rev-vdW-DF2 predicts that the band of the C-H stretch of CH bonded to two C and two Mo (mixed with the antisymmetric C-H stretch of CH3 bonded to C; one mode per cell) at the reacting site after the step Pt(MeCp)Me3 → Pt(MeCp)Me2* + Me* on bare Mo(110) (1.1 nm² cell) (remark: other bonds also changed, which the equation doesn't show; the product may have lower forms) has a mean length of the stretching bonds of 1.100 Å.

rev-vdW-DF2 predicts that loss of one H atom from adsorbed SiH3CH3 to the surface, forming SiH2CH3* and H*, on Si-terminated Mo5Si3(110) (remark: not checked against measurements) has a reaction energy (each species adsorbed separately) of -0.69 eV.